DFT results

[r2SCAN] Ba4Al6O12(O2) (#121): net magnetic moment = 0.00 μB/atom
[r2SCAN+rVV10] Zn4Se3Cl2 (#119): net magnetic moment = 0.00 μB/atom
[r2SCAN+rVV10] CuBC4N4 (P-43m): net magnetic moment = 0.00 μB/atom
[r2SCAN] C15 Laves phase BaPd2 (Fd-3m): net magnetic moment = 0.00 μB/atom
[r2SCAN] RbY(CN2)2 (#60): net magnetic moment = 0.00 μB/atom
[r2SCAN] CaSnTe2 (#166): net magnetic moment = 0.00 μB/atom
[r2SCAN] MoAlGe (#43): net magnetic moment = 0.00 μB/atom
[r2SCAN+rVV10] YBi3S6 (#166): net magnetic moment = 0.00 μB/atom
[r2SCAN] GeB3O6 (#205): net magnetic moment = 0.00 μB/atom
[r2SCAN] MgNi21In6N7 (#148): net magnetic moment = 0.00 μB/atom
[r2SCAN] Sc4HfN5 (Immm): net magnetic moment = 0.00 μB/atom
[r2SCAN+rVV10] NiAs-type vanadium phosphide: net magnetic moment = 0.00 μB/atom
[r2SCAN+rVV10] W2Re3O2N8H5 (#8): net magnetic moment = 0.00 μB/atom
[r2SCAN+rVV10] KNa2In(PO4)2 (#147): net magnetic moment = 0.00 μB/atom
[r2SCAN] HgZnSeS (R3m): net magnetic moment = 0.00 μB/atom
[r2SCAN+rVV10] Ra2InSb2F (#19): net magnetic moment = 0.00 μB/atom
[r2SCAN] CsRh2Al9 (#191): net magnetic moment = 0.00 μB/atom
[r2SCAN] Ca9Sb2(BO3)3As (#194): net magnetic moment = 0.00 μB/atom
[r2SCAN+rVV10] Sr6Yb2As2Te5 (R-3m): net magnetic moment = 0.00 μB/atom
[r2SCAN] La3Ga3Mo2O12 (Ia-3d): net magnetic moment = 0.00 μB/atom
[r2SCAN+U] BiFeO2(O2) (#13): net magnetic moment = 0.00 μB/atom
[r2SCAN] cuprous sulfide (#214): net magnetic moment = 0.00 μB/atom
[r2SCAN] hexagonal rhenium diboride: net magnetic moment = 0.00 μB/atom
[r2SCAN] Mn12CP23 (P1) (remark: the magnetic order is undecided): net magnetic moment = 0.00 μB/atom